DFT results

- hydroxylated α-cristobalite SiO$_2$(101) (single silanols, 4.9 OH/nm²), band of the O-H stretch of weakly hydrogen-bonded OH bonded to Si (the higher in wavenumber of 2 such; 2 modes per cell) at the reacting site before the step O-HfCl3* + O → O-HfOCl2* + Cl (earlier: HfCl4 binds at O-H and loses Cl as HCl), 1.6 nm² cell: r2SCAN+rVV10 (remark: such values missed their lab check in r2SCAN+rVV10) harmonic wavenumber (intensity-weighted mean) 3781 cm-1, harmonic wavenumber with D in place of H 2754 cm-1